First-principles data

Within GLLB-SC, a two-dimensional (2D) nanosheet of ordered MoS₁.₅Te₀.₅ in No. 8 (1 layer) (remark: doubtful) is found to have a hole effective mass (harmonic mean over directions) of 3.316 m_e.
Within DFT-PBEsol, AgCdAsS3 in Cc is found to have a hole effective mass (harmonic mean over directions) of 0.879 m_e.
Within DFT (LDA), GeSb₂Se₂Te₂ in No. 160 (remark: doubtful: the gap is so narrow that the bands may be inverted) is found to have a hole effective mass (harmonic mean over directions) of 0.200 m_e.
A two-dimensional (2D) nanosheet of Sn₆TeSSe₁₀ was studied in DFT-PBEsol, where its hole effective mass (harmonic mean over directions) equals 0.373 m_e and its mixing energy relative to isostructural Sn₃SSe₅ and Sn₃TeSe₅ sheets equals 0.184 meV atom⁻¹.
Cd₂HgSSe₂ in No. 44 was studied in DFT (r2SCAN), where its hole effective mass (harmonic mean over directions) equals 0.167 m_e.
Within WC, BaSrSnTiO6 in F-43m (remark: doubtful) is found to have a hole effective mass (harmonic mean over directions) of 1.102 m_e.
Within DFT (LDA), MgSiO₃ in No. 12 is found to have a hole effective mass (harmonic mean over directions) of 2.598 m_e.
α-GeTe in R3m was studied in DFT-PBEsol, where its hole effective mass (harmonic mean over directions) equals 0.123 m_e. In the lab, GeTe (R3m) shows a hole mass of 0.3 m_e (2e+20 carriers per cm³, density-of-states).
Mg₄AsBr₅ in No. 189 was studied in DFT (LDA), where its hole effective mass (harmonic mean over directions) equals 1.504 m_e, its G_VRH equals 8.44 GPa, its Hill Young's modulus E_H equals 23.48 GPa, its C11 equals 46.13 GPa, its C12 equals 42.77 GPa and its C13 equals 13.49 GPa.
Within DFT (LDA), Ga₃BP₄ in No. 215 is found to have a hole effective mass (harmonic mean over directions) of 0.320 m_e.
Within PBE+D3(BJ), Lu₄MgHgS₈ in No. 216 is found to have a hole effective mass (harmonic mean over directions) of 0.422 m_e and an energy of mixing ΔE_mix (reference states: Lu₂HgS₄ and Lu₂MgS₄, both in space group Fd3̄m) of 0.655 meV atom⁻¹.
KNa₂Cl₃ in No. 71 was studied in PBE+D3, where its hole effective mass (harmonic mean over directions) equals 1.491 m_e.